DFT results

amorphous InGaZnO4 (a-InGaZnO4), In atom (neighbours O at 2.02, 2.10, 2.11 and 2.12 Å; nearest metal Ga at 3.15 Å; 2.68 Å from the defect) at interstitial H (charge 0; as H on metal; nearest metals Zn at 1.7 Å, In at 2.1 Å, In at 2.7 Å, In at 3.1 Å and Ga at 3.3 Å) by r²SCAN (remark: a learned potential made the glass; the structure isn't a minimum in HSE06; this form is never the stable one in HSE06) => l = 0 component of the spin population in the atom's PAW augmentation sphere -0.003 electrons, p-orbital spin population in the atom's PAW sphere -0.003 electrons, net spin of d character in the atom's projector augmented-wave sphere -0.001 electrons